First-principles data

When the O atom (of those within 4 Å) whose 1s level changes most at an O vacancy (charge +2) in InGaZnO4 in a low-density amorphous state at 5.24 g/cm³ is calculated with r2SCAN with half a core hole (remark: such values missed their lab check; a learned potential made the glass; most sites include a lasting rearrangement of the glass), the onset of the O K-edge absorption (where the cross-section reaches 0.25 Mb, with 1 eV broadening, calibrated to ZnO's measured peak, mean over 16 sites) is 531.66 eV, the onset of the O K-edge absorption (where the cross-section reaches 0.25 Mb, with 1 eV broadening, calibrated to ZnO's measured peak, lowest of 16 sites) is 530.61 eV, the onset of the O K-edge absorption (where the cross-section reaches 0.25 Mb, with 1 eV broadening, calibrated to ZnO's measured peak, highest of 16 sites) is 532.56 eV, the scatter (1σ) of the onset of the O K-edge absorption (over 16 sites) is 0.61 eV, the centroid of the O K-edge absorption (over 528 to 548 eV, with 1 eV broadening, calibrated to ZnO's measured peak, mean over 16 sites) is 538.70 eV and the centroid of the O K-edge absorption (over 528 to 548 eV, with 1 eV broadening, calibrated to ZnO's measured peak, lowest of 16 sites) is 538.27 eV.